First-principles data

GGA-PBEsol run on rhombohedral Mg₂AsI [R3m] finished: E_form = -0.65 eV/atom